| Compound | System | Functional | Calculated minimum vertical band gap [eV] |
|---|---|---|---|
| alpha-lithium nitride | (10-10)-plane biaxial strain: +1.5% | GW (G0W0@PBE) | 1.899 |
| gallium telluride | freestanding sheet, using the GaSe cell parameters | HSEsol | 2.964 |